DFT results

compound  space group  functional  result
LiMgO$_{4}$Rh  Imma, No. 74  r²SCAN shifted to the HSE06 gap  n$_{∞}$ 2.47; ion-clamped dielectric constant 6.12; index of refraction at 589 nm 2.92; birefringence Δn at long wavelengths 0.601; optical anisotropy Δn (589 nm) 1.050; lowest photon energy with direct absorption coefficient α$_{dir}$ ≥ 1 μm⁻¹ 2.07 eV
AgAsO$_{4}$Zn  I-4, No. 82  r²SCAN shifted to the HSE06 gap  n$_{∞}$ 1.80; ion-clamped dielectric constant 3.23; index of refraction at 589 nm 1.83; birefringence Δn at long wavelengths 0.033; optical anisotropy Δn (589 nm) 0.038; Abbe no. 29
CaLaTi2O6  P2  r²SCAN+U shifted to the HSE06 gap  n$_{∞}$ 2.66; ion-clamped dielectric constant 7.08; index of refraction at 589 nm 1.59; birefringence Δn at long wavelengths 0.442; optical anisotropy Δn (589 nm) 0.835; lowest photon energy with direct absorption coefficient α$_{dir}$ ≥ 1 μm⁻¹ 1.13 eV
Ba$_{4}$BiO$_{8}$Sb  Cmmm, No. 65  r²SCAN shifted to the HSE06 gap  n$_{∞}$ 2.07; ion-clamped dielectric constant 4.28; index of refraction at 589 nm 2.14; birefringence Δn at long wavelengths 0.043; optical anisotropy Δn (589 nm) 0.033; Abbe no. 18
Ba$_{2}$CaCuF$_{14}$Ga$_{2}$  C2/c, No. 15  r²SCAN shifted to the HSE06 gap  n$_{∞}$ 1.47; ion-clamped dielectric constant 2.15; index of refraction at 589 nm 1.47; birefringence Δn at long wavelengths 0.011; optical anisotropy Δn (589 nm) 0.012; Abbe no. 120
Ag$_{2}$AmBr$_{8}$  C2/m, No. 12  r²SCAN+rVV10 shifted to the HSE06 gap  n$_{∞}$ 2.42; ion-clamped dielectric constant 5.87; index of refraction at 589 nm 2.22; birefringence Δn at long wavelengths 0.397; optical anisotropy Δn (589 nm) 0.612; lowest photon energy with direct absorption coefficient α$_{dir}$ ≥ 1 μm⁻¹ 0.98 eV
C6H8O4Zn  P2/c  r²SCAN+rVV10 shifted to the HSE06 gap  n$_{∞}$ 1.60; ion-clamped dielectric constant 2.55; index of refraction at 589 nm 1.61; birefringence Δn at long wavelengths 0.081; optical anisotropy Δn (589 nm) 0.085; Abbe no. 64
BaCeN$_{6}$W$_{2}$  Amm2, No. 38  r²SCAN shifted to the HSE06 gap  n$_{∞}$ 3.40; ion-clamped dielectric constant 11.5; index of refraction at 589 nm 3.86; birefringence Δn at long wavelengths 0.547; optical anisotropy Δn (589 nm) 0.531; lowest photon energy with direct absorption coefficient α$_{dir}$ ≥ 1 μm⁻¹ 1.14 eV
AcNiO$_{6}$Re  P312, No. 149  r²SCAN+U shifted to the HSE06 gap  n$_{∞}$ 2.29; ion-clamped dielectric constant 5.24; index of refraction at 589 nm 2.46; birefringence Δn at long wavelengths 0.074; optical anisotropy Δn (589 nm) 0.134; lowest photon energy with direct absorption coefficient α$_{dir}$ ≥ 1 μm⁻¹ 2.41 eV
LuO$_{4}$Y  Cm, No. 8  r²SCAN shifted to the HSE06 gap  n$_{∞}$ 1.91; ion-clamped dielectric constant 3.66; index of refraction at 589 nm 1.94; birefringence Δn at long wavelengths 0.141; optical anisotropy Δn (589 nm) 0.150; Abbe no. 52
CoRuSnTa  F-43m, No. 216  r²SCAN shifted to the HSE06 gap  n$_{∞}$ 4.47; ion-clamped dielectric constant 20.0; index of refraction at 589 nm 5.82; lowest photon energy with direct absorption coefficient α$_{dir}$ ≥ 1 μm⁻¹ 1.80 eV; calculated absorption threshold measured from the band-gap energy 0.93 eV; lowest photon energy with direct absorption coefficient α$_{dir}$ ≥ 10 μm⁻¹ 1.91 eV
Cl$_{6}$MnRb$_{2}$  Fm-3m, No. 225  r²SCAN+U+rVV10 shifted to the HSE06 gap  n$_{∞}$ 1.98; ion-clamped dielectric constant 3.93; index of refraction at 589 nm 2.20; lowest photon energy with direct absorption coefficient α$_{dir}$ ≥ 1 μm⁻¹ 2.45 eV; calculated absorption threshold measured from the band-gap energy 0.42 eV; lowest photon energy with direct absorption coefficient α$_{dir}$ ≥ 10 μm⁻¹ 2.70 eV
CeCs$_{3}$La$_{2}$Te$_{6}$  C2/m, No. 12  r²SCAN+rVV10 shifted to the HSE06 gap  n$_{∞}$ 2.23; ion-clamped dielectric constant 4.96; index of refraction at 589 nm 2.35; birefringence Δn at long wavelengths 0.089; optical anisotropy Δn (589 nm) 0.119; lowest photon energy with direct absorption coefficient α$_{dir}$ ≥ 1 μm⁻¹ 3.58 eV
Ba6PdS5  C2/m  r²SCAN+rVV10 shifted to the HSE06 gap  n$_{∞}$ 2.35; ion-clamped dielectric constant 5.54; index of refraction at 589 nm 2.77; birefringence Δn at long wavelengths 0.004; optical anisotropy Δn (589 nm) 0.040; lowest photon energy with direct absorption coefficient α$_{dir}$ ≥ 1 μm⁻¹ 2.23 eV
Ba2TeI2  P-3m1  r²SCAN+rVV10 shifted to the HSE06 gap  n$_{∞}$ 2.04; ion-clamped dielectric constant 4.17; index of refraction at 589 nm 2.14; birefringence Δn at long wavelengths 0.031; optical anisotropy Δn (589 nm) 0.039; Abbe no. 14
O$_{9}$P$_{3}$Sn  P312, No. 149  r²SCAN shifted to the HSE06 gap  n$_{∞}$ 1.56; ion-clamped dielectric constant 2.45; index of refraction at 589 nm 1.58; birefringence Δn at long wavelengths 0.048; optical anisotropy Δn (589 nm) 0.053; Abbe no. 45